DFT results

Formula	Case	Method	Remark	Binding energy offset of the zinc 2p3/2 photoemission peak from the substrate's own peak [eV]
clean surface of InGaZnO4 in the amorphous phase	surface Zn atom (bonded to 3 O, and to N of the adsorbate; 1.6 Å below the adsorbate-free surface's top heavy atom) beside reacted Ti(NMe2)4 (split into C6H18N3Ti (on O and Zn) and C2H6N (on Ga)), adsorbed at a surface density of 0.86 × 10¹⁴ per cm²	PBEsol ΔSCF on r2SCAN+rVV10 geometries	its lab check passed, but had no case like this; one small patch, and a learned potential made the glass; other products may be lower	-0.05